{"compound": "a parallel bilayer of CdI2-type PbCl2 in AbC BcA stacking", "system": "sites lettered from the bottom, anions in capitals", "method": "HSE06-D3(BJ) on r2SCAN+rVV10 geometries", "remark": "not checked against measurements; sensitive to the layer spacing, which this method didn't relax", "total energy referenced to the AbC AbC stacking order [meV per unit cell]": -20.87}